- the reaction Rh(hfac)(CO)2(g) + 15/2 H2O2(g) → Rh(s) + 2 CF2O(g) + 5 CO2(g) + 7 H2O(g) + 2 HF(g), hfac: hexafluoroacetylacetonate: CCSD(T) with measured sublimation enthalpies ΔH_298K for the reaction -26.20 eV
- CH3NCCH2_ads → CH2CNCH2_ads + H_ads on aluminum-terminated RuAl(100): r2SCAN+rVV10//rev-vdW-DF2 (remark: the same calculation in rev-vdW-DF2 missed its lab check; the barrier may be too low, as DFT didn't follow the whole path) activation energy (E_a) relative to the adsorbed reactant state 1.20 eV, transition-state energy referenced to the vapor-phase reactant -1.28 eV
- monoclinic (P21/c) HfO2 with Si on 6.25% of the cation sites, clamped to the polar phase's (111) plane at -3% biaxial strain, in its own lowest orientation, one quasi-random Hf30Si2O64 cell: r2SCAN+rVV10 (remark: not checked against measurements; the monoclinic phase is strongly distorted) minimum pseudocubic lattice parameter 4.980 Å, intermediate pseudocubic lattice constant 5.110 Å, maximum pseudocubic lattice parameter 5.322 Å
- reaction Ru(CH2CHCHCH2)(PhEt)* + O* → Ru(cyclo[C(CHCH3)CHCHCHCHCH])(CH2CHCHCH2)* + OH* on Ru(0001), PhEt: ethylbenzene: rev-vdW-DF2 (remark: the barrier may be too low, as DFT didn't follow the whole path) d_TS(C-H), breaking bond 1.50 Å, H-O bond length in the transition state (forming bond) 1.12 Å, magnitude of the imaginary frequency at the transition state in the rigid-slab approximation 567 cm^-1, q_Bader(ads) at the TS -0.90 e, ZPVE correction to the forward barrier height -0.08 eV
- isolated C⁰–Hf⁰ atom pair, lowest electronic state found, relative to the separate atoms: scalar-relativistic LDA (remark: not checked against measurements; lacks spin-orbit coupling, which matters here) interatomic potential at 0.8 Å 117.1 eV, interatomic potential at 0.9 Å 66.50 eV, interatomic potential at 1 Å 37.20 eV, interatomic potential at 1.1 Å 19.41 eV, interatomic potential at 1.2 Å 8.921 eV, interatomic potential at 1.3 Å 2.566 eV
- CH3CH2CH3(a) → CH3CH2CH2(a) + H(a) on the Co(0001) facet: RPBE//rev-vdW-DF2 transition-state energy referenced to the vapor-phase reactant 1.44 eV
- α-quartz GeO2 (P3121), N on O's site, charge 0, spin 1/2, about C1 symmetry: HSE06 integrated spin density summed over all Ge sites 0.00 electrons, integrated spin density summed over all N sites 0.92 electrons, integrated spin density summed over all O sites 0.07 electrons
- atomic O adsorbed on TiN(111), with a full layer of F in the places of the next N, coverage 1.08 per nm²: rev-vdW-DF2 (remark: an idealized termination; a bond of the surface opens) shortest bond from adsorbate O to surface Ti 1.94 Å
- sapphire (alumina), interstitial rhodium, net spin 0 μB at charge +3 and 1 μB at charge +2, in a metastable form at charge +2: HSE06 (remark: such values missed their lab check) photoluminescence linewidth at 0 K for recombination of a conduction-band electron with the defect in charge state +3 0.85 eV, emission FWHM at 0 K for hole capture in charge state +2 0.79 eV
- silicon carbide (SiC) (P63mc, #186), 1/3[2-1-10](0001) slip, 4H polytype, in the shuffle set, with 10×10²⁰ free electrons per cm³: PBEsol on r2SCAN geometries (remark: not checked against measurements) unstable SFE with both in-plane and out-of-plane relaxation 3273 mJ/m²
- diffusion of the O self-interstitial in bulk monoclinic ZrO2, charge -2: DD-PBE0 (remark: not checked against measurements; no finite-size charge correction) diffusion barrier 0.21 eV
- single Ru atom on unsupported 1H-phase TaS2 monolayer with one Ta atom removed: rev-vdW-DF2 (remark: not checked against measurements; the atom falls into the opening, which then holds it; a hop in from further out wasn't calculated; leaving the opening costs more) cross-layer diffusion barrier starting at the landing site 0.00 eV
- α-cristobalite SiO2(101) with 4.9 single silanols per nm², C atom (in C7H12HfNO2; bonded to 3 H and N; one of 2 alike) of the adsorbed product of the step O-Hf(C5H5)(NMe2)2* + H2O2 → O-Hf(C5H5)(NMe2)(OOH)* + HNMe2 (earlier: HfCp(NMe2)3 binds at O-H and loses NMe2 as HNMe2), coverage 0.61 per nm²: HSE06 ΔSCF on r2SCAN+rVV10 geometries (remark: not checked against measurements; the product may have lower forms) ΔBE(C 1s) vs. C bonded to 3 H and 1 N in HfCp(NMe2)3(g) 0.00 eV
- Nb/N co-doped ZrO2 (antipolar o-phase, Pbca, 12.5% Nb on cation sites, 6.25% N on anion sites), stress-free, one quasi-random Zr28Nb4O60N4 cell: r2SCAN+rVV10 (remark: not checked against measurements) relative energy with respect to the ferroelectric Pca2_1 phase -4.3 meV per formula unit
- the aqueous reaction Si(OH)3(OCH3) + H2O → CH3OH + Si(OH)4, undissociated molecules at 1 mol/L in pure water, no explicit solvent: DLPNO-CCSD(T)/CBS//B3LYP-D4 plus ωB97M-V/SMD solvation (remark: checked against only a few measurements) Gibbs free energy of reaction at 25 °C -8.4 kJ mol⁻¹
- gas-phase reaction Al(C2H5)2(dmap) → AlH(C2H5)(dmap) + C2H4, dmap: 1-dimethylamino-2-propoxide: PBE0-D3(BJ) TS imaginary mode frequency (absolute value) 666 cm^-1, d_TS(C-H), breaking bond 1.60 Å, d_TS(Al-C), breaking bond 2.184 Å, Al-H bond length in the transition state (forming bond) 1.706 Å
- freestanding Hf0.5Zr0.5O2 membrane with (112) faces and 8 cation layers, derived from the tetragonal P42/nmc polymorph, indexed on a 3.6 × 3.6 × 5.2 Å cell, Hf and Zr in alternate planes, with 4 H2O taken up on each face per 37 Å² cell: r2SCAN+rVV10 (remark: this method missed its lab check; it may have no barrier to the lower form; only metastable) γ_surf (mean of both faces, relative to the crystal and free H2O at 0 K) -0.6 J/m^2
- uncovered Mo(110) vs. NH2/NH-terminated amorphous Si3N4 (4.3 and 4.3 per nm² respectively), initial uptake of MoO2Cl2 after the inhibitor methanesulfonic acid (100 Pa; a layer with a one-molecule gap in each cell wherever it stays), precursor at 10 Pa: transition-state theory on optB88-vdW//r2SCAN+rVV10 (no better than guessing on published processes) (remark: r2SCAN+rVV10 missed its lab check on sticking probabilities; first steps on ideal surfaces, not a film's selectivity; one patch of a glass that a learned potential made; the limits are for a further step that takes 1 s or no time; the slab has a lower form; this approach missed its lab check on selectivity; uptake on Mo(110) is rough; uptake on Si3N4 may be too high) lower bound on the base-10 logarithm of the uptake rate on Mo(110) relative to Si3N4 at 250 °C -2.7, lower bound on the base-10 logarithm of the uptake rate on Mo(110) relative to Si3N4 at 400 °C -5.0, lower bound on the base-10 logarithm of the uptake rate on Mo(110) relative to Si3N4 at 550 °C -6.5, upper limit of log10(R_Mo(110)/R_Si3N4) for uptake at 250 °C 9.2, upper limit of log10(R_Mo(110)/R_Si3N4) for uptake at 400 °C 7.5, upper limit of log10(R_Mo(110)/R_Si3N4) for uptake at 550 °C 6.2
- reaction Ti(N(CH3)2)3Cp(g) + 3 Al(C2H5)3(g) → Al3Ti(s) + 3 CH3NCH2(g) + 23/2 C2H4(g) + 7/2 H2(g): r2SCAN+rVV10//rev-vdW-DF2 (remark: this method missed its lab check, putting depositions too far uphill) electronic energy of reaction 13.49 eV, reaction free energy at 200 °C with each gas at 1 bar 2.81 eV, reaction free energy at 300 °C with each gas at 1 bar 0.89 eV, reaction free energy at 400 °C with each gas at 1 bar -1.02 eV
- Zr(OH)3-NHZr(OH)3 + HF2⁻ reaction in water (Zr–N cleavage, cluster model of an oxidized Zr nitride surface), 3 further explicit waters, etchant at 1 mol/L, a path on which the metal first binds the new group: LC-ωPBE-D3(BJ)/SMD//B3LYP-D4 (remark: this method missed its lab check; the change with temperature is unreliable; rough, as its top isn't a saddle; the metal has fewer neighbors than in many solids, so may react far more easily than its film; the metal may hold too few waters; ωB97M-V's barriers on metals are below measured ones; forms with a further bridge, which can be much lower, were left out) per-bond log10 TST rate (rate in s⁻¹) for 1 M etchant at T = 80 °C 2.6
- ZrO2 + 3.12 at.% Ba (cation basis), orthorhombic Pbca, antipolar, with 1.56% of O sites empty to balance the dopant charge, clamped to the polar phase's (001) plane at +2% biaxial strain, in its own lowest orientation, one quasi-random Zr31BaO63 cell: HSE06 on r2SCAN+rVV10 geometries (remark: not checked against measurements) offset of the highest occupied level from that of the polar Pca2_1 film, aligned at the anions -0.13 eV, CBM position referenced to the CBM of the polar Pca21 film, using anion alignment 0.02 eV
- low-density non-crystalline InGaZnO4 (mass density 5.24 g/cm³), Zn atom (neighbours O at 1.87, 1.91 and 1.93 Å; nearest metal Ga at 3.16 Å; 2.49 Å from the defect) at interstitial H (charge 0; as H on metal; nearest metals Zn at 1.7 Å, In at 2.2 Å, Zn at 2.5 Å, Ga at 2.8 Å and In at 3.1 Å): r2SCAN (remark: a learned potential made the glass; the structure isn't a minimum in HSE06; the isotropic part lacks core polarization; this form is never the stable one in HSE06) A_iso(⁶⁷Zn) -8.0 MHz, smallest-magnitude ⁶⁷Zn A-tensor principal component -7.3 MHz, intermediate-magnitude principal value of the ⁶⁷Zn hyperfine tensor -8.0 MHz, ⁶⁷Zn hyperfine coupling A_zz (largest-magnitude principal value) -8.6 MHz
- gaseous CF3CHO, name: trifluoroacetaldehyde: ωB97M-V//ωB97X-D3(BJ) energy change of the cation on relaxation from the neutral geometry -0.43 eV
- P42/nmc-phase ZrO2 whose cation sites are 3.12% Sc and whose anion sites are 1.56% F, stress-free, one quasi-random Zr31ScO63F cell: LDA (remark: not checked against measurements) ε_∞ (mean) 5.54